Computed values

BaSb₄O₆ in P4/mmm, tetragonal by SevenNet-l3i5 (machine-learned potential) → minimum optical phonon frequency ω_min at the Γ point (imaginary modes negative) -375.8 cm-1
TaW7 in Cmmm by GFN1-xTB (tight binding) → minimum optical phonon frequency ω_min at the Γ point (imaginary modes negative) 110.3 cm-1
Mn5Fe2Co3 in P4/mmm by MEAM (force field) → minimum optical phonon frequency ω_min at the Γ point (imaginary modes negative) 79.94 cm-1
MoP in P6₃/mmc, hexagonal by LDA → minimum optical phonon frequency ω_min at the Γ point (imaginary modes negative) 180.7 cm-1
Rb3LiAg2Bi2 in Pm by PET-OMat-S (machine-learned potential) → minimum optical phonon frequency ω_min at the Γ point (imaginary modes negative) 34.76 cm-1
MgYAu₂ in P4/mmm, tetragonal by HSE06 → minimum optical phonon frequency ω_min at the Γ point (imaginary modes negative) 60.94 cm-1
RbAg₂TlSe₂ in P3̄m1, trigonal by r2SCAN → minimum optical phonon frequency ω_min at the Γ point (imaginary modes negative) 41.78 cm-1
CBr₄ phase II, at a pressure of 8 GPa by rVV10 → minimum optical phonon frequency ω_min at the Γ point (imaginary modes negative) 29.92 cm-1
ordered Sr₂Zn₀.₅Cd₀.₅Pb₂OS₆ in P4̄, tetragonal by MACE-MPA-0 (machine-learned potential) → minimum optical phonon frequency ω_min at the Γ point (imaginary modes negative) 29.94 cm-1
VMoB₂ in Amm2, orthorhombic by PET-OMat-S (machine-learned potential) → minimum optical phonon frequency ω_min at the Γ point (imaginary modes negative) 242.0 cm-1
Mn2IrRh2PtAl2 in P-4m2 by SevenNet-0 (machine-learned potential) → minimum optical phonon frequency ω_min at the Γ point (imaginary modes negative) 43.49 cm-1
Ba2MgUO6 in Fm-3m, +3% biaxial strain in the (111) plane, other dimensions held by PBEsol → minimum optical phonon frequency ω_min at the Γ point (imaginary modes negative) -79.16 cm-1, mean clamped-ion dielectric constant 4.349, orientationally averaged refractive index in the long-wavelength limit 2.086, birefringence Δn (ne − no) -0.007
Ru₃Ni₇ in C2/m, monoclinic by PBEsol → minimum optical phonon frequency ω_min at the Γ point (imaginary modes negative) 112.5 cm-1
C₅H₁₀N₂Se₂ in C2/c, monoclinic by rVV10 → minimum optical phonon frequency ω_min at the Γ point (imaginary modes negative) 14.77 cm-1
Co2In3 in P-3m1 by r2SCAN (remark: doubtful) → minimum optical phonon frequency ω_min at the Γ point (imaginary modes negative) 93.31 cm-1
Sn₃Hg₃Se₂Te₄ in C2/m, monoclinic, 50% unlike-species pairs, C2/m ordering by PET-OMAD-S (machine-learned potential) → minimum optical phonon frequency ω_min at the Γ point (imaginary modes negative) 27.31 cm-1
FePdCu₂ in I4̄m2, tetragonal by MACE-MPA-0 (machine-learned potential) → minimum optical phonon frequency ω_min at the Γ point (imaginary modes negative) 130.2 cm-1
LaCoSn in P4/nmm by PBEsol → minimum optical phonon frequency ω_min at the Γ point (imaginary modes negative) 58.45 cm-1
Mg2RhAl in P63/mmc by PET-OMat-S (machine-learned potential) → minimum optical phonon frequency ω_min at the Γ point (imaginary modes negative) 94.82 cm-1
CsZnAs3O6 in R3 by MACE-MPA-0 (machine-learned potential) → minimum optical phonon frequency ω_min at the Γ point (imaginary modes negative) 36.25 cm-1
Fe2Ir5Si in Pbam by MACE-MPA-0 (machine-learned potential) (remark: not the ground state) → minimum optical phonon frequency ω_min at the Γ point (imaginary modes negative) 45.29 cm-1
Cu₇Ge in Fm3̄m, cubic by PET-OMat-S (machine-learned potential) → minimum optical phonon frequency ω_min at the Γ point (imaginary modes negative) 94.02 cm-1
Be2Si2SbAs3 in C2 by SevenNet-l3i5 (machine-learned potential) → minimum optical phonon frequency ω_min at the Γ point (imaginary modes negative) 102.3 cm-1
CrRhGa in P3m1 by PBEsol (remark: doubtful) → minimum optical phonon frequency ω_min at the Γ point (imaginary modes negative) 117.6 cm-1
Zr₆CSn in R3̄, rhombohedral by SevenNet-0 (machine-learned potential) → minimum optical phonon frequency ω_min at the Γ point (imaginary modes negative) 76.56 cm-1
CdPd2Zn in Fm-3m by LDA → minimum optical phonon frequency ω_min at the Γ point (imaginary modes negative) 137.7 cm-1
Pd₂AuTe₆ in P3̄1m, trigonal by PET-OMAD-S (machine-learned potential) → minimum optical phonon frequency ω_min at the Γ point (imaginary modes negative) 44.85 cm-1
NbZrInC in P3̄m1, trigonal by PBEsol → minimum optical phonon frequency ω_min at the Γ point (imaginary modes negative) 66.65 cm-1
La₂ScInO₆ in C2/m, monoclinic by SevenNet-l3i5 (machine-learned potential) → minimum optical phonon frequency ω_min at the Γ point (imaginary modes negative) 46.99 cm-1
TaTi₅Co₂ in P4̄m2, tetragonal by HSE06 → minimum optical phonon frequency ω_min at the Γ point (imaginary modes negative) -81.76 cm-1
In5N2P3 in Imm2 by PET-OMat-S (machine-learned potential) → minimum optical phonon frequency ω_min at the Γ point (imaginary modes negative) 53.35 cm-1
C6H13ClN2 in Cmc21, at 3 GPa by MACE-MPA-0+D3(BJ) (machine-learned potential) (remark: doubtful: it relaxed to a cell whose proportions differ from the given one's by over 8%) → minimum optical phonon frequency ω_min at the Γ point (imaginary modes negative) -140.3 cm-1